With DFT-r2SCAN, we obtain for trigonal Ba3Ca2Nb4O15 in P3m1 a calculated lowest direct band-gap energy E_dir of 3.091 eV. With DFT-HSE06, we obtain for orthorhombic ordered PbMg3Se2Te1.5S0.5 in Fmm2 (biaxially strained by -1% in the (001) plane) a calculated lowest direct band-gap energy E_dir of 2.082 eV, a strain energy of 0.662 meV/atom and a mean in-plane stress (negative in compression) of -0.338 GPa. With DFT-HSE06, we obtain for In3Ga2P2Sb3 in C2 a calculated lowest direct band-gap energy E_dir of 0.814 eV. Calculations on triclinic ordered CsAl0.5Ga0.5C2O6 in P-1 with DD-r2SCANH yield a calculated lowest direct band-gap energy E_dir of 8.406 eV.